ScHf4N5 in I4/m by r²SCAN -> adsorption energy of NH by r2SCAN -0.32 eV
Cu2Ni3Sc in P6_3mc, #186, (0001)-oriented surface, slab: large by r²SCAN -> adsorption energy of NH by r2SCAN -0.98 eV, adsorption energy of N2 by r2SCAN -0.71 eV, adsorption energy of NH less that of N2 by r2SCAN -0.27 eV